DFT results

Compound & Symmetry & System & Method & Average volume per atom [A^3/atom] \\
\hline
InGaAl₅As₇ & No. 8 & uniaxial strain ∥ [010]: -1% & GFN1-xTB (tight binding) & 22.4 \\